RPBE + harmonic transition-state theory on rescaled rev-vdW-DF2 geometries and vibrations gives inward diffusion of F at the Si-terminated C54-TiSi2(111) surface (axes a < b < c, 1.5 F atoms/nm², from its most stable site on the surface to that up to 2.15 Å deep) (remark: not checked against measurements; the clean surface is partly reconstructed) a log₁₀(k/s⁻¹) at 200 °C of -24.2, a log₁₀(k/s⁻¹) at 300 °C of -17.9 and a log₁₀(k/s⁻¹) at 400 °C of -13.4.
r²SCAN ΔSCF gives the O atom (of those within 4 Å) whose 1s level changes most at an O vacancy (charge 0) in amorphous Ga<sub>2</sub>O<sub>3</sub> (remark: not checked against measurements; a learned potential made the glass; some sites include a lasting rearrangement of the glass) an O 1s core-level shift (CLS) averaged over 17 sites and referenced to the mean O binding energy in the defect-free film of 0.00 eV, an O 1s core-level binding energy shift relative to the O average in the defect-free film (minimum over 17 sites) of -0.90 eV, an O 1s binding energy minus its mean over O atoms in the defect-free film, highest of 17 sites of 0.73 eV, an intersite spread in the chemical shift of the O 1s photoelectron binding energy (1σ, 17 sites) of 0.57 eV, an average O 1s chemical shift for oxygen bonded to 3 Ga (12 sites, relative to the mean oxygen binding energy in the defect-free film) of 0.03 eV and an average O 1s chemical shift for oxygen bonded to 4 Ga (3 sites, relative to the mean oxygen binding energy in the defect-free film) of 0.44 eV.
HSE06 ΔSCF on r²SCAN+rVV10 geometries gives a C atom (in C12H33N4Zr; bonded to 3 H and N; one of 4 alike) of reacted Zr(NEtMe)4 (turned into C12H33N4Zr (with H from the slab, on O)) on (0001) surface of α-quartz (SiO<sub>2</sub>) with 9.7 geminal silanol groups per nm² (θ = 0.70 nm⁻²) (remark: its lab check passed, but had no case like this; other products may be lower) a binding energy E<sub>b</sub> of the carbon 1s level with respect to the vacuum level of the surface without adsorbates (calibrated to one measured line) of 290.69 eV.
PW6B95-D3(BJ)//ωB97X-D3(BJ) predicts that the gas-phase reaction MoOF4 + Si(OH)(CH3)(OSiH3)2 → Mo(OSi(CH3)(OSiH3)2)(OH)F4 (second reactant: a molecular model of a silanol beside a methyl; surface modeled: a low-k organosilicate) (remark: not checked against measurements) has a ΔH<sub>r</sub>(T = 298 K) of -5.1 kJ mol⁻¹.
PBEsol predicts that Re-Al divacancy in Re2Al [I4/mmm] (remark: the same calculation in r2SCAN missed its lab check on diffusion in compounds; a lower path may exist) has a migration barrier in the basal plane of 2.15 eV, an E<sub>a</sub> for diffusion in the a–b plane, formation energy included, stoichiometric material at 300 °C of 7.77 eV, a migration barrier along c of 4.49 eV, an activation energy for diffusion along c (formation + migration), stoichiometric crystal at 300 °C of 10.11 eV and a migration barrier along the c axis relative to the lowest metastable state on the path of 4.34 eV.
PBEsol gives O at the Σ5 (210)[001] symmetric tilt grain boundary in bcc Mo (one solute atom per 0.89 nm²) (remark: the same calculation in r2SCAN missed its lab check) a segregation energy at the most stable site, relative to an interstitial site in bulk Mo (negative = favorable segregation) of -2.55 eV.
rev-vdW-DF2//r²SCAN+rVV10 gives dicarbonyl(methylcyclopentadienyl)(nitrosyl)molybdenum adsorbed on a full inhibitor layer of (dimethylamino)trimethylsilane (bound by SiMe3(NMe2) + H* → SiC3H9* + C2H7N; 2.7 per nm²) on amorphous Al<sub>2</sub>O<sub>3</sub> surface bearing 7.2 OH groups per nm² (surface cell area 1.11 nm²) (remark: not checked against measurements; one patch of a glass that a learned potential made; the slab has a lower form) an energy change on adsorption of the intact molecule (negative if bound) of -0.65 eV.
r2SCAN gives an O atom (bonded to 2 In and 1 Ga; 3.50 Å from the defect) at an O vacancy holding one H (charge +1; as H on metal; the missing O was bonded to 2 In and 1 Ga; nearest metals Ga at 1.9 Å, In at 2.4 Å, In at 2.9 Å, Zn at 3.3 Å and Zn at 4.0 Å) in low-density a-InGaZnO<sub>4</sub> model with ρ = 4.75 g·cm⁻³ (remark: such values missed their lab check; a learned potential made the glass) a ¹⁷O quadrupolar coupling constant C_Q of 5.03 MHz and an electric field gradient asymmetry parameter of 0.48.
rev-vdW-DF2 on r²SCAN+rVV10 geometries predicts that an isolated Ne atom on suspended monolayer h-BN with one N monovacancy (the relaxed defect's two sides differ, and one is called the upper) (remark: r2SCAN+rVV10 missed its lab check on the few such cases measured; partly strain, at r2SCAN+rVV10's lattice constant) has a saddle-point energy for passage through the sheet, referenced to the gas phase of 5.94 eV and a barrier to pass through the sheet from its physisorption well on the upper side of 5.98 eV.
r²SCAN on HSE06 geometries gives a missing O atom next to a N substitutional on O in wurtzite zinc(II) oxide [P6<sub>3</sub>mc] (charge 0, spin 1/2, about Cs symmetry, nucleus: Zn with 1 N at 1.87 Å and 2 O at 1.96 Å, 3.39 Å from the atom with the most spin) (remark: this charge is never the stable one) an eQV_zz/h (⁶⁷Zn) of 53.2 MHz and a Voronoi spin population of the atom of 0.068 electrons.
HISS predicts that a W substitutional on Hf in HZO [Pc] (total spin moment of 0 μB in the +2 charge state and 1 μB in the +1 charge state) (remark: such values missed their lab check) has a vertical emission energy for radiative electron capture at charge state +2 of 2.02 eV and a Franck-Condon photoionization energy for electron release from charge +1 of 4.14 eV.
r²SCAN-D4//ωB97X-D3(BJ) predicts that the gas-phase dissociative ionization e⁻ + Co(acac)2 → Co(acac) + acac⁺ (rearranged) + 2 e⁻ (acac: acetylacetonato) (remark: not checked against measurements) has a thermochemical onset at 0 K of 12.94 eV.
r²SCAN+rVV10 predicts that wurtzite-type AlN with boron substituted on 6.25% of the cation sites (0 GPa, Al<sub>45</sub>B<sub>3</sub>N<sub>48</sub> quasirandom supercell, single configuration) (remark: this method missed its lab check) has an ε∞ (E ⊥ c) of 4.25 and a high-frequency relative permittivity ε<sub>∞</sub> along c of 4.44.
PBEsol predicts that perovskite BaTiO<sub>3</sub> with 1 Sc and 1 Ta both substituting for Ti per 8 formula units (most stable configuration found, fully relaxed cell, monoclinic Cm, pseudocubic a ≤ b ≤ c, monodomain, constant strain, T = 0 K) (remark: the same calculation in r2SCAN+rVV10 missed its lab check; the cell is polar, so this may be a frozen ferroelectric's response) has an average static permittivity ⟨ε<sub>s</sub>⟩ of 56.9, a static dielectric tensor component ε<sub>aa</sub> of 69.2, a b-axis static dielectric constant of 69.2 and a c-axis static dielectric constant of 32.3.
HSE06-D3(BJ)//r²SCAN+rVV10 predicts that the reaction C2H2(g) → C2H2* (addition to dangling bonds; one C atom bonds to each site) at the two atoms of the upper terrace's last dimer (bare Si and bare Si) on otherwise H-covered Si(001)-2×1 with rebonded SB steps (4.73 nm² cell) (remark: not checked against measurements) has a reaction energy with the separated reactants as the zero of energy, to the product of -3.17 eV.
PBE0-D3(BJ) gives gaseous Si(tBu)F3 a d(Si-C), centre to ligand of 1.850 angstrom, a d(Si-F), centre to ligand of 1.582 angstrom, a partial charge on the central Si from IAO population analysis of 1.91 e and a net atomic charge of the central silicon atom by Bader partitioning of 3.19 e.
RPBE ΔSCF on r²SCAN+rVV10 geometries gives a surface Al atom (bonded to 6 Ru and Al, and to O of the adsorbate; 0.1 Å above the adsorbate-free surface's top heavy atom) beside reacted NO (split into N (on Al and Ru) and O (on Al and Ru)) on bare RuAl(110) (coverage 1.00 per nm²) (remark: its lab check passed, but had no case like this; other products may be lower) an E<sub>B</sub>(Al 2p3/2) − E<sub>B</sub>(substrate Al 2p3/2) of 0.46 eV.
HSE06 gives oxygen vacancy with incorporated nitrogen near the interface between amorphous Al<sub>2</sub>O<sub>3</sub> and the amorphous SiO<sub>2</sub> beneath it (in the amorphous Al<sub>2</sub>O<sub>3</sub>, 0.6 Å away from interface 1) (remark: one site in one model) a net magnetic moment (spin only) in charge state +2 of 1 μ_B, a nearest-neighbor distance of the N atom, to O, charge state +2 of 1.318 angstrom, an IAO atomic charge of N for the defect in charge state +2 of -0.35 e and a largest Hirshfeld atomic magnetic moment, on N, in charge state +2 of 0.53 μ_B.
r2SCAN predicts that a vacant Zr site on the Al–Zr-terminated (100) surface of Al<sub>3</sub>Zr in the cubic L12 phase (ideal surface with the energetically preferred termination) (remark: not checked against measurements; may include the magnetism of the slab's underside; uses lower magnetic states in which it wasn't relaxed) has an effective formation energy for the stoichiometric composition of the bulk at 300 °C, relative to that bulk of 0.63 eV.
B2GP-PLYP-D3(BJ)//ωB97X-D3(BJ) gives gaseous FeBr(CO)3 (name: bromotricarbonyliron) (remark: a ground state's spin is unsure) an E<sub>el</sub>(quartet) − E<sub>el</sub>(doublet) of 0.47 eV.
rev-vdW-DF2//r²SCAN+rVV10 gives H2O adsorbed on a free monolayer of WS2 (coverage 0.72 per nm², intact) (remark: not checked against measurements) an E<sub>ad</sub> (negative values indicate attraction to the surface) of -0.13 eV.
HSE06 on r²SCAN geometries gives an O atom (neighbours Zn at 1.96 Å (which has 4 O), In at 2.18 Å (6 O), In at 2.26 Å (6 O), In at 2.38 Å (6 O); 3.27 Å from the defect) at an O vacancy (charge 0; the missing O was bonded to 1 In and 3 Zn; nearest metals Zn at 1.8 Å, Zn at 1.8 Å, Zn at 1.8 Å, In at 2.2 Å and Zn at 3.1 Å) in amorphous In-Zn oxide (In:Zn = 1:3) (remark: such values missed their lab check; a learned potential made the glass; includes a lasting rearrangement of the glass) a ¹⁷O quadrupolar coupling constant C_Q of 2.25 MHz and an electric field gradient asymmetry parameter of 0.25.
rev-vdW-DF2 with HSE06 band edges predicts that a substitutional Ni impurity in carbon [Fd-3m] (μ<sub>i</sub> = μ<sub>i</sub>(pure element) for every species) (remark: not checked against measurements) has a defect formation energy E^f for a mid-gap Fermi level of 7.87 eV and a favoured charge state with the Fermi energy at the middle of the band gap of 0.00 e.
HSE06 (relaxed in HSE06) + transition-state theory with r²SCAN prefactors gives missing oxygen atom in amorphous In-Ga oxide with an In-to-Ga atomic ratio of 2:1 (simulation cell of 180 atoms, sample ID 8) (remark: a learned potential made the glass; not checked against measurements; the highest saddle's energy is only estimated) an E<sub>a</sub> of defect diffusion in charge state +2, 100–400 °C of 1.22 eV and a log10 D<sub>0</sub> (cm²/s), q = +2, 100–400 °C of -1.4.